Simulation summary

## Fe₇Ni₃ (space group C2/m), (510) facet
DFT-r2SCAN results
workfunction: 4.78 eV